When a surface Zr atom (bonded to 6 O and H; 1.1 Å below the adsorbate-free surface's top heavy atom) beside intact adsorbed SiH3(NiPr2) on bare monoclinic ZrO2(-111) (coverage 0.75 per nm²) is calculated with PBEsol ΔSCF on r²SCAN+rVV10 geometries (remark: its lab check passed, but had no case like this; its calibration, in a metal, may not carry over; less sure for a transition metal in a compound), the core-level Zr 3d5/2 binding energy (from the vacuum level of the adsorbate-free surface, calibrated to one measured line) is 186.41 eV.